HISS run on interstitial H near the interface of SiO2 on the polar faces of 4H-SiC, 4.7 Å into the 4H-SiC from interface 2, the C face, (000-1), of 4H-SiC against SiO2, bonded to 1 C + 1 Si at charge +1, bonded to 3 Si at charge -1 (remark: one site in one model; a metastable level in HSE06; the same calculation in HSE06 missed its lab check) finished: trap energy ET − EV for the +1/0 transition, with EV of 4H-SiC = 2.75 eV, trap energy ET − EV for the 0/-1 transition, with EV of 4H-SiC = 1.52 eV